DFT results

* Bi2S3(100)/Si(110) heterojunction: r2SCAN+rVV10 with HSE06 band edges VBO (Bi2S3 relative to Si) -1.47 eV, CBO (Bi2S3 relative to Si) -0.960 eV
* CdO(100)/Ca2SnO4(010) heterojunction, coincidence cell 2: r2SCAN+rVV10 with HSE06 band edges VBO (CdO relative to Ca2SnO4) 0.688 eV, CBO (CdO relative to Ca2SnO4) -2.91 eV
* Ca2SiO4(010)/hexagonal GaN(11-20) heterojunction: r2SCAN+rVV10 with HSE06 band edges VBO (Ca2SiO4 relative to GaN) -0.995 eV, CBO (Ca2SiO4 relative to GaN) 1.74 eV
* K2Se(111)/Sr2Ge(010) heterojunction, coincidence cell 2: r2SCAN+rVV10 with HSE06 band edges VBO (K2Se relative to Sr2Ge) -2.87 eV, CBO (K2Se relative to Sr2Ge) -0.690 eV
* monoclinic Al2O3(100)/SiGe(110) heterojunction: r2SCAN+rVV10 with HSE06 band edges VBO (Al2O3 relative to SiGe) -3.60 eV, CBO (Al2O3 relative to SiGe) 2.03 eV
* CaCl2(010)/As2Se3(010) heterojunction: r2SCAN+rVV10 with HSE06 band edges VBO (CaCl2 relative to As2Se3) -2.36 eV, CBO (CaCl2 relative to As2Se3) 2.72 eV
* Fm-3m CaF2(110) on I-42d ZnSiAs2(110): r2SCAN+rVV10 with HSE06 band edges VBO (CaF2 relative to ZnSiAs2) -5.63 eV, CBO (CaF2 relative to ZnSiAs2) 2.17 eV
* P63/mmc MoTe2(0001) on Fm-3m Be2C(111): r2SCAN+rVV10 with HSE06 band edges VBO (MoTe2 relative to Be2C) -0.625 eV, CBO (MoTe2 relative to Be2C) -1.33 eV
* SrF2(111)/SrGd2O4(100) heterojunction, coincidence cell 3: r2SCAN+rVV10 with HSE06 band edges (remark: 4f levels left out) VBO (SrF2 relative to SrGd2O4) -4.14 eV, CBO (SrF2 relative to SrGd2O4) -0.157 eV
* CaSO4(010)/hexagonal CdS(11-20) heterojunction: r2SCAN+rVV10 with HSE06 band edges VBO (CaSO4 relative to CdS) -2.26 eV, CBO (CaSO4 relative to CdS) 3.76 eV
* SrZnO2(001)/TiO2(110) [P42/mnm] heterojunction: r2SCAN+rVV10 with HSE06 band edges VBO (SrZnO2 relative to TiO2) -0.238 eV, CBO (SrZnO2 relative to TiO2) 0.243 eV
* AgBr(100)/BiOI(001) heterojunction: r2SCAN+rVV10 with HSE06 band edges VBO (AgBr relative to BiOI) 1.43 eV, CBO (AgBr relative to BiOI) 1.36 eV
* MgBr2(0001)/Tm2O2S(0001) heterojunction, coincidence cell 2: r2SCAN+rVV10 with HSE06 band edges (remark: 4f levels left out) VBO (MgBr2 relative to Tm2O2S) -2.03 eV, CBO (MgBr2 relative to Tm2O2S) -0.705 eV
* NaI(100)/Ca2V2O7(101) heterojunction: r2SCAN+rVV10 with HSE06 band edges VBO (NaI relative to Ca2V2O7) 1.70 eV, CBO (NaI relative to Ca2V2O7) 1.65 eV
* Fm-3m SrO(100) on P43212 ZnP2(001), fit 2: r2SCAN+rVV10 with HSE06 band edges VBO (SrO relative to ZnP2) -0.966 eV, CBO (SrO relative to ZnP2) 1.68 eV
* CsF(100)/KTbS2(10-14) heterojunction: r2SCAN+rVV10 with HSE06 band edges (remark: 4f levels left out) VBO (CsF relative to KTbS2) -4.40 eV, CBO (CsF relative to KTbS2) -0.190 eV